DFT results

r²SCAN gives interstitially incorporated In in amorphous Ti47N33O20 (relaxed from the largest voids, mean over sites) (remark: a learned potential made the glass) a QTAIM charge of In at the equilibrium position of 0.14 e, a Bader volume of In at its equilibrium site of 20.9 Å^3, a magnetic moment of In at rest (not at a saddle point) of 0 μB and a d_NN of In at its relaxed site of 2.33 angstrom.
r²SCAN on r²SCAN+rVV10 geometries gives a surface In atom (bonded to 5 O, and to O of the adsorbate; 1.4 Å below the adsorbate-free surface's top heavy atom; one of 2 alike) beside the adsorbed product of the step OH* + HCOOH → O2CH* + H2O on hydroxylated (111) surface of bixbyite-type In2O3 with a bridging OH coverage of 3.4 nm⁻² (coverage 0.56 per nm²) (remark: the product may have lower forms) a Bader effective charge of indium in the ground state of 1.97 e, a Bader charge of In with the core hole (hole charge included) of 2.41 e and a spread of initial-state In 3d5/2 binding-energy shifts over like sites (maximum minus minimum) of 0.22 eV.
r²SCAN predicts that In on the C site (InC) in zirconium carbide (ZrC) (#225) has a q_Bader(In) of -0.50 e, an atomic magnetic moment of indium of 0 μB, a defect relaxation volume of 18.6 Å^3, a shortest indium-zirconium distance of 2.63 angstrom and a shortest indium-carbon distance of 3.34 angstrom.
r²SCAN on r²SCAN+rVV10 geometries gives an In atom (in C2H6InO; bonded to O and C, and to 2 O of the surface) of the adsorbed product of the step O-InEt2* + H2O → O-InEt(OH)* + C2H6 (earlier: InEt3 binds at O-H and loses Et as C2H6) on hydroxylated (0001) surface of wurtzite ZnO with 5.6 bridging OH groups per nm² (coverage 0.92 per nm²) (remark: the slab has an unscreened polarization field; the product may have lower forms) a Bader effective charge of indium in the ground state of 1.60 e, a Bader charge of In with the core hole (hole charge included) of 1.98 e and a screening electrons gained by the adsorbate with the core hole (Bader count, which overstates charge transfer) of 0.33.
r²SCAN gives In migration by the interstitial mechanism in Ta4N5 (I4/m) a q_Bader(In) at the transition state of 1.74 e, a μ(In) at the transition state of 0 μB, a V_rel (saddle point) of 18.5 Å^3 and a shortest In-N interatomic distance at the saddle point of 2.20 angstrom.
r²SCAN predicts that In diffusion by exchange with a vacancy in molybdenum carbide (MoC) (#187) (on C's site, paired with a vacancy of C) has a q_Bader(In) at the transition state of 0.24 e, a μ(In) at the transition state of 0 μB, a V_rel (saddle point) of 19.1 Å^3, a shortest In-C interatomic distance at the saddle point of 2.13 angstrom and a shortest In-Mo interatomic distance at the saddle point of 2.36 angstrom.
r²SCAN predicts that Al on Zn's site next to In on Zn's site in zinc-blende ZnSe (F-43m) (charge 0, atom: In with 4 Se at 2.67 to 3.35 Å, 1 Al at 2.76 Å and 2 Zn at 3.23 Å, part of the defect) has a ground-state partial charge on indium from Bader analysis of 0.47 e.
r²SCAN predicts that the Se-vacancy pair (SeP–VIn) in indium phosphide (InP) (charge -2, atom: In with 3 P at 2.55 to 2.56 Å and 1 Se at 2.65 Å, 2.6 Å from the defect) has a ground-state partial charge on indium from Bader analysis of 0.85 e and a change in In Bader charge relative to the perfect crystal of 0.03 e.
r²SCAN predicts that In migration by the interstitial mechanism in Pd2Si (P-62m) has a Bader charge of In in the lowest-energy configuration of 0.68 e, a local magnetic moment on In in the most stable configuration of 0 μB, a defect relaxation volume in the ground state of 23.8 Å^3, a d_min(In-Pd) in the lowest-energy configuration of 2.56 angstrom and a d_min(In-Si) in the lowest-energy configuration of 2.86 angstrom.
r²SCAN gives In diffusion by exchange with a vacancy in titanium nitride (TiN) (#225) (on N's site, paired with a vacancy of N) a Bader charge of In in the lowest-energy configuration of -0.78 e, a local magnetic moment on In in the most stable configuration of 0 μB, a defect relaxation volume in the ground state of 19.4 Å^3, a d_min(In-Ti) in the lowest-energy configuration of 2.35 angstrom and a d_min(In-N) in the lowest-energy configuration of 2.94 angstrom.